DFT results

Q: What does mBJ give for CuAl3In2Se8 (P-4)?
A: The hole effective mass (harmonic mean over directions) is 2.024 m_0.

Q: What does rMGGAC give for MgHg3STe3 (R3m)?
A: The hole effective mass (harmonic mean over directions) is 0.179 m_0.

Q: What does DFT-PBEsol give for MgHg2ZnTe4 (P-4m2) (+1% strain applied along the [001] axis)?
A: The hole effective mass (harmonic mean over directions) is 0.083 m_0, the elastic strain energy is 0.263 meV atom⁻¹ and the uniaxial stress (tension positive) is 0.263 GPa.

Task: estimate the DFT (LDA) result for Mo3WO12 (Cm) (+1% (001) biaxial strain) (remark: doubtful).
Answer: hole effective mass (harmonic mean over directions) 1.717 m_0